DFT results

formula; space group; system; method; remark; change in rigid work of separation per Cu atom relative to the pure crystal [eV]; theoretical cohesive strength for rigid-block separation [GPa]; relative change in cohesive strength (peak traction) vs. the pure crystal [%]
TiN; Fm-3m; cleavage through a sheet of Cu on Ti sites in the (100) plane, 2.79 Cu per nm² or 1 per 4 primitive cells of the plane, neutral cell, cut between atomic planes 2.12 Å apart, with Ti and N outermost on both sides; r²SCAN; not checked against measurements; -0.51; 29.1; -9.1